Computed values

Compound & Space group & Method & Number of electrons in occupied 3p states per Si atom & Centroid of the occupied Si 3p PDOS (E_F = 0) [eV] \\
\hline
La₂Ru₃Si₅ & P4/mnc & r2SCAN meta-GGA & 2.7 & -3.68 \\